1. Ga2 Mg1 Mn1 Ru4 (P4/mmm), under an applied pressure of 7.5 GPa: r2SCAN+rVV10 average DOS within approximately ±0.2 eV of the Fermi level 0.689 states/eV per atom, electron spin polarization in an energy window around E<sub>F</sub> 24.88 %, highest spin magnetic moment among all atomic sites 2.987 μB